{"formula": "S on O's site near the interface of amorphous Al2O3 on monolayer MoS2", "case": "1.0 Å into the amorphous Al2O3 from interface 1, at a site bonded to 3 Al", "xc": "r2SCAN+rVV10", "remark": "one site in one model; a metastable level in HSE06; includes a wider rearrangement of the stack; not converged with the cell's size; the same calculation in HSE06 missed its lab check", "transition level above valence band of monolayer MoS2 (+2/+1) [eV]": 0.46, "transition level above valence band of monolayer MoS2 (+1/0) [eV]": 0.26}